Calculated properties

Calculations on La₆RuI₁₀(001) surface [P1̄, No. 2] with r2SCAN meta-GGA yield a non-dissociative H₂ adsorption energy with the r2SCAN functional of -0.07 eV.

With r2SCAN meta-GGA, we obtain for Na₃Mg₂SbO₆(131) surface [C2/m, No. 12] a non-dissociative H₂ adsorption energy with the r2SCAN functional of -0.07 eV.